Simulation summary

anatase titania, Cu_Ti, charge -1, spin 1, about D2d symmetry, nucleus: Ti with 6 O at 1.87 to 1.98 Å, 3.74 Å from the atom with the most spin, mean of 4 alike by HSE06 hybrid DFT (remark: hardly checked against measurements for such a metal) → ⁴⁷Ti principal hyperfine coupling constant (smallest in magnitude) -1.20 MHz, ⁴⁷Ti principal hyperfine coupling constant (intermediate in magnitude) -1.50 MHz, largest-magnitude principal value of the ⁴⁷Ti hyperfine tensor -2.73 MHz, core-polarization contribution to the ⁴⁷Ti isotropic hyperfine coupling 0.42 MHz
gas-phase bond fission of AlH3(OH2) yielding AlH2(OH2) + H by B2GP-PLYP-D3(BJ)//ωB97X-D3(BJ) (remark: not checked against measurements) → BDE at 0 K 3.66 eV
MgO [Fm-3m], Fe on Mg's site, charge +1, 5 unpaired electrons, no free-carrier scattering, 1e20 defects/cm³ by r²SCAN + T-matrix and Boltzmann transport (remark: this method missed its lab check on dopants that give free carriers; the defect's scattering is probably a little low; leaves out scattering by the defect's spin or reorientation) → mean phonon-defect scattering rate at 2 THz (force-constant perturbation only) 0.020 ns⁻¹, mean phonon-defect scattering rate at 3 THz (force-constant perturbation only) 0.096 ns⁻¹, mean phonon-defect scattering rate at 4 THz (force-constant perturbation only) 0.24 ns⁻¹, mean phonon-defect scattering rate at 6 THz (force-constant perturbation only) 1.1 ns⁻¹, mean phonon-defect scattering rate at 8 THz (force-constant perturbation only) 23 ns⁻¹, mean phonon-defect scattering rate at 12 THz (force-constant perturbation only) 84 ns⁻¹
gas-phase ion-pair formation e⁻ + Ge(allyl)Cl3 → GeCl3⁻ + allyl⁺ + e⁻ by B2GP-PLYP-D3(BJ)//ωB97X-D3(BJ) (remark: not checked against measurements) → thermochemical threshold at 0 K 6.91 eV
a-InGaZnO4 cooled at a rate of 270 × 10¹² K/s, O atom (bonded to 3 In and 1 Zn at 1.96 to 2.37 Å), defect-free quenched configuration #6 by r²SCAN with semicore states (remark: such values missed their lab check; a learned potential made the glass) → ¹⁷O C_Q 4.06 MHz
hydroxylated α-Al2O3(0001), with 15.3 bridging OH per nm², band of the bend of OH bonded to two Al (mixed with the symmetric N-C stretch of CH3 bonded to N; rock of CH3 bonded to N; the higher in wavenumber of 2 such; 2 modes per cell) at the reacting site after the step O-H* + SiMe2(NMe2)2 → O-SiMe2(NMe2)* + HNMe2, 1.4 nm² cell by r²SCAN+rVV10 (remark: such values missed their lab check in r2SCAN+rVV10; the product may have lower forms) → lowest harmonic frequency in the band 980 1/cm, harmonic vibrational frequency of the band's highest mode 1010 1/cm, harmonic frequency (E ⊥ surface) 988 1/cm, infrared absorption wavenumber (harmonic approx., in-plane field) 1006 1/cm
the gas-phase silylation RuCl2(CO)3 + Si2H6 → Ru(SiH3)Cl(CO)3 + SiH3Cl by transition-state theory with Eckart tunneling on PW6B95-D3(BJ)//ωB97X-D3(BJ) (remark: not checked against measurements; overstated, as the saddle lies below the reactants) → log10 of the bimolecular rate constant in cm³/(molecule·s) at 100 °C (high-pressure limit) -12.6, log10 of the bimolecular rate constant in cm³/(molecule·s) at 200 °C (high-pressure limit) -13.2, log10 of the bimolecular rate constant in cm³/(molecule·s) at 300 °C (high-pressure limit) -13.6, log10 of the bimolecular rate constant in cm³/(molecule·s) at 400 °C (high-pressure limit) -13.9
a shorted capacitor of wurtzite Al0.67Sc0.33N (0001) on Pt(111) and under Ti-ended TiN(111), 8 cation planes thick, ordered alloy with zigzag chains of the rarer cation, fcc Pt and rock-salt TiN strained to fit the film, abrupt single-domain model, polarized toward the top interface by HSE06 band edges on the r²SCAN+rVV10 line-up (remark: this method missed its lab check; the top electrode is strained by up to 5.6%) → n-type SBH (polarization away from the interface) 2.22 eV, electron Schottky barrier height with polarization pointing toward the interface 2.08 eV, hole Schottky barrier height with polarization pointing away from the interface 1.99 eV, Schottky barrier for holes ΦBp (P toward the contact) 2.13 eV